First-principles data

Calculations on a Ga atom (bonded to 4 O; 3.33 Å from the defect) at interstitial H (charge -1; as a hydroxyl; nearest metals Zn at 2.4 Å, Zn at 2.5 Å, Zn at 2.6 Å, In at 3.1 Å and Ga at 3.3 Å) in low-density a-InGaZnO4 model with ρ = 5.24 g·cm⁻³ with r²SCAN (remark: not checked against measurements; a learned potential made the glass; metals trap two of the electrons, and in HSE06 such forms are almost never as stable as charge +1; includes a lasting rearrangement of the glass; without the cell's charged background, about 0.2 eV higher per unit of positive charge; with the core hole its sign may differ) yield an initial-state Ga 1s binding-energy shift (relative to its element's mean in the defect-free film) of -0.29 eV and an initial-state Ga 1s binding-energy shift (relative to the same atom without the defect) of 0.34 eV.